Calculated properties

[transition-state theory on optB88-vdW//r2SCAN+rVV10 (no better than guessing on published processes)] clean Rh(111) vs. amorphous SiO2 with 4.1 OH/nm², initial uptake of HfCl4 with no inhibitor, P_prec = 10 Pa (remark: r2SCAN+rVV10 missed its lab check on sticking probabilities; first steps on ideal surfaces, not a film's selectivity; one patch of a glass that a learned potential made; the slab has a lower form; this approach missed its lab check on selectivity; uptake on Rh(111) may be too high): log10 of the Rh(111)/SiO2 uptake rate ratio at 150 °C = 0.0, log10 of the Rh(111)/SiO2 uptake rate ratio at 250 °C = 0.0